Calculated properties

formula & symmetry & method & result \\
\hline
Rh6Y2Si & Fm-3m & r²SCAN & NN Rh–Si separation 2.27 Å; NN Y–Rh separation 2.97 Å \\
Pt2Au & I4/mmm & r²SCAN & closest Pt–Pt contact distance 2.77 Å; closest Au–Au contact distance 2.81 Å \\
NiSrBa3 & Cc & r2SCAN+rVV10 & bulk modulus K 11 GPa \\
AlNi2Ho2 & Immm & r²SCAN & abs. cross section per particle volume (small sphere in water, 400–700 nm) 19 μm²/μm³; abs. cross section per particle volume (small sphere in water, 700–1350 nm) 5.4 μm²/μm³ \\
Rh2AuBi2 & P4/mbm & r²SCAN & NN Rh–Bi separation 2.77 Å; NN Rh–Au separation 2.85 Å \\
RuCr4V5 & P4/mmm & r²SCAN & unscreened Drude plasma energy 4.98 eV; lowest of the three principal unscreened plasma energies 3.87 eV; energy of the lowest plasmon mode 10.50 eV; solar energy absorption of an opaque layer 41 %; T_lum (film thickness 10 nm) 12 %; width of the photon-energy range with hyperbolic dispersion 0.00 eV \\
RbSnPO4 & P21/m & r²SCAN & energy above the convex hull 0.0 meV atom⁻¹; energy of cohesion 4.87 eV atom⁻¹; D_calc 3.62 g/cm3; DFT+SOC formation energy -2.187 eV atom⁻¹ \\
Sr3Zn3Si & C2/m & r²SCAN & ⟨V_Bader⟩(Sr) 22.5 Å3; ⟨V_Bader⟩(Zn) 31.2 Å3; ⟨V_Bader⟩(Si) 28.9 Å3 \\
Mg2B2O5 & P1 & r²SCAN & hole mass along an axis tilted 21° from [101] 1.5 mₑ; hole mass mh at 11° off the b-axis 5.3 mₑ; hole effective mass at 22° from the a* axis 15 mₑ \\
Cr6Co2CuSe12 & C2/m & r²SCAN & NN Cr–Se separation 2.49 Å; NN Co–Se separation 2.51 Å; NN Cu–Se separation 2.56 Å \\
In4Ag2Ca & Pnma & r²SCAN & Fermi-level density of states 0.31 per eV per atom \\
Ga3Zn3Zr2 & Pmmm & r²SCAN & abs. cross section per particle volume (small sphere in water, 400–700 nm) 9.2 μm²/μm³; abs. cross section per particle volume (small sphere in water, 700–1350 nm) 6.9 μm²/μm³ \\
VFeZnO4 & C2/m & r2SCAN+U & second-order elastic constant C11 280 GPa; second-order elastic constant C12 137 GPa; second-order elastic constant C13 130 GPa; second-order elastic constant C22 303 GPa; second-order elastic constant C23 125 GPa; second-order elastic constant C33 306 GPa \\
Pd3Ge & Pnma & r²SCAN & second-order elastic constant C11 154 GPa; second-order elastic constant C12 133 GPa; second-order elastic constant C13 130 GPa; second-order elastic constant C22 223 GPa; second-order elastic constant C23 154 GPa; second-order elastic constant C33 207 GPa \\
Pd5CuSb & P4/mmm & r²SCAN & Sb 5p PDOS per atom integrated over occupied states 3.1; band center ε_5p − EF of occupied Sb states -4.24 eV \\
In3Rb2 & I4/mmm & r²SCAN & electron DOS effective mass 0.72 mₑ; effective DOS Nc (T = 300 K) 1.5e+19 per cm³; energy separation to the next conduction band 0.38 eV; valence-band hole effective mass 1.1 mₑ; valence-band density-of-states effective mass 2.2 mₑ; effective DOS Nv (T = 300 K) 8.4e+19 per cm³ \\